When an unsaturated bond on a Si atom bonded to three C atoms, close to the interface of SiO2 on the polar faces of 4H-SiC, model 3 (0.6 Å into the 4H-SiC from interface 1, the Si face, (0001), of 4H-SiC against SiO2, total charge 0, reaction: Si• + HCl → Si-Cl + H) is calculated with r²SCAN (remark: one path at one site in one model; the released atom ends up bonded, not free; not checked against measurements), the energy of the initial state relative to the neutral dangling bond alone and HCl in the gas is 0.12 eV, the energy of the transition state relative to the neutral dangling bond alone and HCl in the gas is 0.64 eV and the energy of the final state relative to the neutral dangling bond alone and HCl in the gas is -2.29 eV. When a surface Cl atom (bonded to Al of the adsorbate; 1.4 Å above the adsorbate-free surface's top heavy atom) beside reacted AlMe3 (split into C2H6AlCl (with Cl from the slab, with no bond to the surface) and CH3 (on Si)) on α-cristobalite SiO2(101) slab with a surface Cl density of 4.9 atoms/nm² (coverage 0.61 per nm²) is calculated with PBEsol ΔSCF on r2SCAN+rVV10 geometries (remark: its lab check passed, but had no case like this; other products may be lower), the core-level Cl 2p3/2 binding energy (from the vacuum level of the adsorbate-free surface, calibrated to one measured line) is 204.36 eV. When a Ga atom (bonded to 4 O at 1.82 to 1.92 Å) in non-crystalline In-Ga oxide of metal composition In:Ga = 2:1 (defect-free, quenched sample 4) is calculated with HSE06 on r2SCAN geometries (remark: such values missed their lab check; a learned potential made the glass), the quadrupole coupling C_Q of ⁷¹Ga is -18.6 MHz. When an isolated Cu adatom on Pt(111) covered with 0.25 ML of C is calculated with r2SCAN+rVV10 (remark: the program warned about an electronic state; the added element's arrangement is assumed), the distance to the nearest C atom (at the easiest hop's saddle) is 2.02 Å, the height above the clean surface's outermost atom (at the easiest hop's saddle) is 1.02 Å, the Bader charge (at the easiest hop's saddle) is 0.55 e and the magnitude of its Hirshfeld spin moment (at the easiest hop's saddle) is 0.00 μB. When the reaction 1/2 Br2(g) → Br(surface) on clean Ru(10-10) surface after uptake of 4.4 Br atoms/nm² (0.92 nm² cell) is calculated with rev-vdW-DF2//r2SCAN+rVV10 (remark: r2SCAN+rVV10 missed its lab check; r2SCAN+rVV10's magnetism here may be an artefact), the mean reaction energy (from zero up to this coverage) is -2.54 eV and the mean reaction energy (from 2.2 per nm² up to this coverage) is -2.56 eV. When an O atom (bonded to 3 Ga and 1 Zn; to 2 Ga and 1 Zn without the defect; 3.26 Å from the defect) at an O vacancy holding two H (charge +2; as one H on metal and a hydroxyl; the missing O was bonded to 2 Ga and 1 Zn; nearest metals Ga at 1.8 Å, Ga at 1.9 Å, Zn at 2.6 Å, Ga at 2.9 Å and Ga at 3.7 Å) in In-Ga-Zn oxide (amorphous, 1:4:1 metal atomic ratio) is calculated with r²SCAN (remark: not checked against measurements; a learned potential made the glass; without the cell's charged background, about 0.2 eV higher per unit of positive charge; with the core hole its sign may differ), the initial-state O 1s binding-energy shift (relative to its element's mean in the defect-free film) is 0.79 eV and the initial-state O 1s binding-energy shift (relative to the same atom without the defect) is 0.31 eV. When magnesium in an interstitial position in cubic Ga7AlAs8 (F-43m) (an ordered alloy) is calculated with r²SCAN, the Bader charge of the Mg atom (defect charge +2) is 1.64 e. When the band of the Al-O stretch of OH bonded to two Al (mixed with the Al-O stretch of OH bonded to two Al and Ru; one mode per cell) at the reacting site after the step O-H* + Ru(EtCp)2 → O-Ru(EtCp)* + EtCpH on hydroxylated α-Al2O3(0001) slab bearing 15.3 bridging OH per square nanometer of surface (1.4 nm² cell) is calculated with r2SCAN+rVV10 (remark: the product may have lower forms; less sure, as it couples to atoms that were held), the share of the named motion in the band is 44 %. We ran HSE on a ruthenium-for-aluminum substitution in wurtzite AlN (P6_3mc) (charge 0, spin 1/2, about C1 symmetry, nucleus: N with 3 Al at 1.84 to 1.88 Å and 1 Ru at 2.02 Å, 2.02 Å from the atom with the most spin, the higher in isotropic coupling's size of 2 such) and found that its isotropic ¹⁴N hyperfine coupling a is 9.89 MHz, its axial ¹⁴N hyperfine coupling b (A∥ = a + 2b) is 4.49 MHz, its quadrupole coupling eQVzz/h of ¹⁴N is -0.87 MHz, its field-gradient asymmetry η is 0.78, its net spin on the atom (in its Voronoi cell) is 0.071 electrons and its net s spin on the atom (in its PAW sphere) is 0.004 electrons. We ran RPBE//rev-vdW-DF2 on the reaction Mo(N(CH3)2)4* → Mo(N(CH3)2)3* + N(CH3)2* on Mo(321) precovered with 5.4 CH3 per nm² (1.67 nm² cell) (remark: the layer rearranges into a higher form than its reference, and a lower one may exist; the search may have missed a lower arrangement of the layer) and found that its energy of the transition state relative to the gas-phase reactant is 2.29 eV. We ran PBEsol ΔSCF on r2SCAN+rVV10 geometries on a C atom (bonded to 3 H and C; 2.3 Å above the adsorbate-free surface's top heavy atom) of intact adsorbed SiH2(NEt2)2 on pristine β-Si3N4(0001) (coverage 0.67 per nm²) (remark: not checked against measurements; the surface is metastable, as it has a lower form; partly dissociated, with a bond stretched by over 18%; at best metastable, as a reacted form is lower) and found that its core-level C 1s binding-energy shift (relative to C bonded to 3 H and C in gaseous SiH2(NEt2)2) is -0.26 eV. When AlCl3 adsorbate on Ni2Al3(10-11), Al-terminated is calculated with rev-vdW-DF2 (remark: this method missed its lab check on binding energies), the harmonic free energy of adsorption at 10 Pa (200 °C) is -1.31 eV, the harmonic free energy of adsorption at 10 Pa (300 °C) is -1.06 eV and the harmonic free energy of adsorption at 10 Pa (400 °C) is -0.82 eV. When the etch step (*Si)Si(OH)3 + HF(g) → *SiH + SiF(OH)3(g) (HF breaking the last Si-Si back bond; once the site has reacted with 2 H2O) on H-covered Si(110) with one adatom bound to each topmost Si (1.25 nm² cell) is calculated with HSE06-D3(BJ)//r2SCAN+rVV10 with a CCSD(T) cluster correction (remark: not checked against measurements), the adsorption energy before reaction (negative if bound) is -0.42 eV. When a boron-for-silicon substitution neighboring a chlorine-for-carbon substitution in 4H-SiC (P6_3mc) (4H polytype, charge +1, spin 1/2, on the hexagonal site of C and the quasi-cubic site of Si, about C1 symmetry, nucleus: Cl with 3 Si at 2.20 to 2.48 Å and 1 B at 2.36 Å, part of the defect, 2.48 Å from the atom with the most spin) is calculated with PBEsol on HSE06 geometries (remark: the sign means little, as η is near 1), the quadrupole coupling eQVzz/h of ³⁵Cl is 17.9 MHz. When a single Zn adatom on Ti(0001) is calculated with RPBE (remark: the same calculation in r2SCAN+rVV10 missed its lab check on barriers), the hopping diffusion barrier in the easiest direction is 0.098 eV. When a germanium-for-gallium substitution neighboring a nitrogen-site vacancy in wurtzite GaN (P6_3mc) (net spin 0 μB at charge +2 and 1 μB at charge +1, in a metastable form at charge +1) is calculated with HISS (remark: the pair isn't bound at some charges; such values missed their lab check), the vertical emission energy if radiative (electron capture at charge +2) is 0.46 eV, the vertical photoionization energy (electron release from charge +1) is 2.15 eV, the vertical emission energy if radiative (hole capture at charge +1) is 1.91 eV and the vertical photoionization energy (hole release from charge +2) is 3.60 eV. When a zinc-for-tin substitution in tetragonal rutile SnO2 (charge -1, spin 1/2, about Cs symmetry, nucleus: Sn with 6 O at 2.06 to 2.07 Å, 3.72 Å from the atom with the most spin) is calculated with HSE (remark: the isotropic part lacks core polarization), the isotropic ¹¹⁹Sn hyperfine coupling a is 8.45 MHz and the axial ¹¹⁹Sn hyperfine coupling b (A∥ = a + 2b) is -0.46 MHz. We ran PBEsol ΔSCF on r2SCAN+rVV10 geometries on an O atom (in C5HF6O2; bonded to C, and to Zn of the surface; one of 2 alike) of reacted hexafluoroacetylacetone (enol) (split into C5HF6O2 (on Zn) and H (on O)) on clean (10-10) surface of wurtzite ZnO (coverage 0.75 per nm²) (remark: not checked against measurements; other products may be lower) and found that its core-level O 1s binding-energy shift (relative to O bonded to C in gaseous Hhfac) is -1.68 eV. We ran DD-r2SCAN on a platinum substitutional in cubic diamond (C) (net spin 3 μB at charge -1 and 2 μB at charge -2) (remark: such values missed their lab check) and found that its vertical photoionization energy (electron release from charge -2) is 0.34 eV and its vertical emission energy if radiative (hole capture at charge -2) is 5.25 eV. When aqueous-phase rupture of the Ge–N linkage in GeF3-NHGe(OH)3, a molecular model of surface-oxidised germanium nitride, by HF together with H3O⁺ (3 further explicit waters, etchant at 1 mol/L, its parts already together, associative path) is calculated with LC-ωPBE-D3(BJ)/SMD//B3LYP-D4 (remark: this method missed its lab check; rough, as its top isn't a saddle), the Gibbs energy barrier at 25 °C (largest rise from the reactants or any minimum reached first) is 48.1 kJ/mol and the log10 of the Eyring rate per bond in s⁻¹ (25 °C, 1 mol/L of preassociated etchant) is 4.4. We ran RPBE on an ordered alloy with Sn on 1 of 8 In sites in InP (F-43m) (neutral In7SnP8 cell of symmetry F-43m, in tension along [111], other stresses relaxed) (remark: not checked against measurements; earlier instabilities weren't tested) and found that its ideal tensile strength (first peak of the true stress) is 8.41 GPa, its engineering tensile strain at the peak stress is 16 % and its change in the ideal tensile strength from the pure host's is -9.5 %. We ran r2SCAN+rVV10 on ZrO2 with the antipolar Pbca structure (clamped to the polar phase's (011) plane at 0% biaxial strain, in its own lowest orientation) and found that its effective coordination number of Zr is 6.8, its mean bond length of Zr is 2.151 Å, its effective coordination number of O is 3.5 and its mean bond length of O is 2.149 Å. We ran LAK on r2SCAN geometries on an O atom (bonded to 3 Ga; 3.89 Å from the defect) at interstitial H (charge +1; as a hydroxyl; nearest metals Ga at 2.5 Å, Ga at 2.5 Å, Ga at 2.8 Å, Ga at 2.9 Å and Ga at 3.2 Å) in amorphous Ga2O3 (remark: such values missed their lab check; a learned potential made the glass; includes a lasting rearrangement of the glass) and found that its quadrupole coupling C_Q of ¹⁷O is 4.17 MHz. We ran harmonic transition-state theory on RPBE//rev-vdW-DF2 on the reaction cyclo[CCCCHCHCH]* → cyclo[CCCCCHCH]* + H* on Si/Ti-terminated Ti5Si3(0001) (remark: the program warned about an electronic state) and found that its log10 of the forward rate constant in s⁻¹ (200 °C) is -10.4, its log10 of the forward rate constant in s⁻¹ (300 °C) is -6.2, its log10 of the forward rate constant in s⁻¹ (400 °C) is -3.2 and its log10 of the backward rate constant in s⁻¹ (300 °C, per site at unit coverages) is -3.5. When Ir on Hf's site in HfC (Fm-3m) (rich limits set by the pure elements or spontaneous vacancies, ignoring other compounds) is calculated with optB86b-vdW on r2SCAN geometries (remark: not checked against measurements), the solution energy (Hf-rich, Ir from bulk Ir) is 3.83 eV and the solution energy (C-rich, Ir from bulk Ir) is 2.41 eV. We ran LAK + defect scattering theory on the rearranged defect that began as Cl on Al's site in cubic LiAl (Fd-3m) (remark: not checked against measurements; a host atom left its site as it relaxed) and found that its residual resistivity in the dilute limit is 214 μΩ cm per at.%. We ran r2SCAN+rVV10 on an anatase cell of 16 TiO2 units with zinc replacing 1 of the titanium atoms and 2 H in the interstices (lowest arrangement found, stress-free, space group P1) (remark: not checked against measurements) and found that its mean bond length of Ti is 1.945 Å, its shortest bond of Ti is 1.802 Å, its effective coordination number of Ti is 5.9, its largest displacement of Ti from its ideal site is 0.13 Å, its mean bond length of Zn is 2.031 Å and its shortest bond of Zn is 1.945 Å. When a near-interface P–H complex (P on the Si site) in Al2O3/Si(001) (3.2 Å into the Si from interface 1, the upper (001) face of Si against Al2O3) is calculated with r²SCAN (remark: one site in one model; includes a wider rearrangement of the stack; the passivant doesn't stay bonded at the defect; not checked against measurements), the binding energy (positive if bound) relative to a free H atom (Fermi level at the VBM of Si) is 1.29 eV, the binding energy (positive if bound) relative to a free H atom (Fermi level at mid-gap of Si) is 1.67 eV and the binding energy (positive if bound) relative to a free H atom (Fermi level at the CBM of Si) is 2.05 eV. When the aqueous cleavage of the Ge-O bond of Ge(OH)3-OSiH3 (a cluster model of SiGe's oxide) by OH⁻ (1 further explicit water, etchant at 1 mol/L, associative path) is calculated with PBE0-D3(BJ)/SMD//B3LYP-D4 (remark: this method missed its lab check; the change with temperature is unreliable; with so few waters the barrier may be far off), the log10 of the Eyring rate per bond in s⁻¹ (80 °C, 1 mol/L of etchant) is 7.9. When the intermediate in the aqueous oxidation of the Si-Si bond of SiF3-Si(SiH3)2GeH3 (a cluster model of SiGe) by HO2⁻ (3 further explicit waters, etchant at 1 mol/L, multistep oxidation; at this point: adduct) is calculated with B3LYP-D4/C-PCM, the Si-Si distance (bond to the leaving group) is 2.366 Å, the Si-O distance (new bond) is 1.767 Å and the angle between the new bond and the bond to the leaving group is 85 degrees. We ran r²SCAN on an In atom (bonded to 5 O; to 6 O without the defect; 3.74 Å from the defect) at interstitial H (charge +1; as a hydroxyl; nearest metals In at 2.5 Å, In at 2.6 Å, Ga at 2.9 Å, In at 3.2 Å and In at 3.5 Å) in amorphous InGaZnO4 with a low mass density of 5.53 g cm⁻³ (remark: such values missed their lab check, which had only other elements; a learned potential made the glass) and found that its quadrupole coupling C_Q of ¹¹⁵In is -354 MHz and its field-gradient asymmetry η is 0.28. We ran ωB97X-D3(BJ) on the transition structure for formation of TaBrF4 and BBr2F via gas-phase ligand exchange of TaF5 with BBr3 (singlet path) and found that its Ta-F distance (breaking bond) is 1.95 Å, its Ta-F Mayer bond order (breaking bond) is 0.78, its B-Br distance (breaking bond) is 1.99 Å, its B-Br Mayer bond order (breaking bond) is 1.00, its Ta-Br distance (forming bond) is 2.79 Å and its Ta-Br Mayer bond order (forming bond) is 0.42.